triclinic C13H10ClNO (space group P-1)
functional: r²SCAN+rVV10
bulk modulus B_0: 14 GPa

TlMoO2F3 (space group Imma)
functional: r²SCAN
electronic band gap at the r2SCAN level without SOC: 3.50 eV

trigonal Al2Ag2MgCa (space group P-3m1)
functional: r²SCAN
bare plasma frequency ω_pl: 5.92 eV
rms Fermi velocity ⟨v_F²⟩^(1/2): 8.48 ×10⁵ m/s
bulk resistivity × electron mean free path: 12.6 ×10⁻¹⁶ Ω m²
minimum plasma frequency: 3.88 eV
maximum plasma frequency: 6.71 eV
figure of merit ρλ along the optimal transport axis: 10.3 ×10⁻¹⁶ Ω m²

monoclinic W3Y2Si4 (space group P21/c)
functional: r²SCAN
stiffness matrix element C11: 317 GPa
stiffness matrix element C12: 124 GPa
stiffness matrix element C13: 104 GPa
stiffness matrix element C22: 306 GPa
stiffness matrix element C23: 91.3 GPa
stiffness matrix element C33: 326 GPa

monoclinic HfAuKTe3 (space group P21/m)
functional: r²SCAN+rVV10
enthalpy of formation: -0.9 eV per atom

tetragonal RhFeSe2 (space group P-4m2)
functional: r²SCAN+rVV10
shear modulus: 23.0 GPa
elastic modulus: 58.3 GPa
ν: 0.27
ρ_calc: 6.57 g/cm³
hydrostatic bulk modulus: 35.5 GPa
universal anisotropy index A^U: 2.2

tetragonal Ga2AgSe4 (space group I-4)
functional: r²SCAN+rVV10
minimum Ga–Se interatomic distance: 2.40 Å
minimum Ag–Se interatomic distance: 2.59 Å

Heusler AlPd2Sc (space group Fm-3m)
functional: r²SCAN
ε″ (interband, 0.5 eV): 32
ε″ (interband, 0.75 eV): 22
ε″ (interband, 1 eV): 25
ε″ (interband, 1.25 eV): 33
ε″ (interband, 1.5 eV): 11
ε″ (interband, 2 eV): 5.0